Simulation summary

## reaction 11/2 AlH3(N(CH3)3)(g) + TaCl5(g) → Al3Ta(s) + 5/2 AlHCl2(g) + 11/2 N(CH3)3(g) + 7 H2(g)
rev-vdW-DF2 results
remark: this method missed its lab check, putting depositions too far uphill
reaction energy from total electronic energies: -1.36 eV
free energy of reaction, ΔG_r, at 200 °C and a partial pressure of 1 bar for each gas: -6.82 eV
free energy of reaction, ΔG_r, at 300 °C and a partial pressure of 1 bar for each gas: -7.86 eV
free energy of reaction, ΔG_r, at 400 °C and a partial pressure of 1 bar for each gas: -8.92 eV

## amorphous Al2O3 with 7.2 OH per nm², reaction [C4H9O3P]H* + MoF6 → [C4H9O3P]MoF5* + HF at a full inhibitor layer of butylphosphonic acid (bound by BuPO3H2 + OH* → PC4H10O3* + H2O; 5.4 per nm²), less one molecule per cell,, 1.11 nm² cell, gas at 10 Pa
transition-state theory on optB88-vdW//r2SCAN+rVV10 results
remark: not checked against measurements; from a constrained structure, not a true saddle; one patch of a glass that a learned potential made; the reference layer relaxed to a lower form; the slab has a lower form; with estimated vibrations
k_B T² d ln k/dT for the reaction from the adsorbed state at 400 °C: 0.56 eV
log10 of the rate constant from the adsorbed state in s⁻¹ at 400 °C: 5.7
log10 γ (γ = reaction probability per collision) at 400 °C: -4.1

## aqueous [RuF4(H2O)2]⁻ ion, octahedral structure, 2S + 1 = 2
ωB97M-V/SMD//B3LYP-D4 with no outer waters results
bond order between ruthenium and fluorine from Wiberg analysis: 0.43
Wiberg bond index between ruthenium and the aqua ligand: 0.30

## aqueous-phase [MoO2(C2HO4)2(H2O)2], distorted octahedral, singlet, ligand bound by 2 carboxyl O, protonated at carboxyl O ×2; ligand, in any protonation state: oxalate
B3LYP-D4/C-PCM with no outer waters results
harmonic wavenumber of the highest-frequency mode: 3824 cm-1